Calculated properties

We ran HISS on interstitial H in amorphous In-Ga-Zn oxide (In:Ga:Zn = 1:1:4) (156-atom sample no. 4) (remark: a learned potential made the glass; the activation energy is too high, to judge by measurements) and found that its long-range diffusion barrier relative to the most stable site, q = +1 is 1.22 eV.
We ran HSE06 (relaxed in HSE06) on H_i in a-In-W-O (In:W = 14:1) (156-atom sample no. 5) (remark: a learned potential made the glass; the activation energy is too high, to judge by measurements on In-Ga-Zn oxides) and found that its long-range diffusion barrier relative to the most stable site, q = +1 is 1.38 eV.
We ran DD-PBE0 on interstitial H in amorphous SnO2 (156-atom sample no. 2) (remark: a learned potential made the glass; the activation energy is too high, to judge by measurements on In-Ga-Zn oxides) and found that its long-range diffusion barrier relative to the most stable site, q = +1 is 1.64 eV.
When interstitial hydrogen in amorphous indium gallium tin oxide (In:Ga:Sn = 4:1:1) (mean over samples) is calculated with HISS (remark: a learned potential made the glass; the activation energy is too high, to judge by measurements on In-Ga-Zn oxides), the long-range diffusion barrier relative to the most stable site, q = +1 is 1.52 eV.
When H interstitial defect in a low-density amorphous InGaZnO4 network (5.24 g cm⁻³) (168-atom sample no. 8) is calculated with r2SCAN (remark: a learned potential made the glass; the activation energy is too high, to judge by measurements), the long-range diffusion barrier relative to the most stable site, q = +1 is 1.25 eV.
We ran HISS on H_i in a-In-Si-O (In:Si = 5:1) (155-atom sample no. 6) (remark: a learned potential made the glass; the activation energy is too high, to judge by measurements on In-Ga-Zn oxides) and found that its long-range diffusion barrier relative to the most stable site, q = +1 is 1.81 eV.
We ran r2SCAN on interstitial hydrogen in amorphous indium gallium magnesium oxide (In:Ga:Mg = 1:1:1) (154-atom sample no. 4) (remark: a learned potential made the glass; the activation energy is too high, to judge by measurements on In-Ga-Zn oxides) and found that its long-range diffusion barrier relative to the most stable site, q = +1 is 1.46 eV.
When interstitial hydrogen in amorphous indium gallium zinc oxide (In:Ga:Zn = 3:1:1) (168-atom sample no. 2) is calculated with HISS (remark: a learned potential made the glass; the activation energy is too high, to judge by measurements), the long-range diffusion barrier relative to the most stable site, q = +1 is 1.38 eV.
We ran HISS on H_i in a-In-Ge-O (In:Ge = 5:1) (155-atom sample no. 4) (remark: a learned potential made the glass; the activation energy is too high, to judge by measurements on In-Ga-Zn oxides) and found that its long-range diffusion barrier relative to the most stable site, q = +1 is 1.20 eV.